DFT results

crystal	space group	system	method	result
Na₂SO₃	No. 147	-	r2SCAN	net magnetic moment μ 0.0 μB per atom
Ag₂HgSnTe₄	No. 82	(001) slab	r2SCAN	γ_surf 0.2 J/m2
In₃VO₆	No. 148	-	r2SCAN+U, with PBEsol+U's ε∞	ε(0) 12
SrZn₂P₂	No. 164	-	r2SCAN+rVV10	net magnetic moment μ 0.0 μB per atom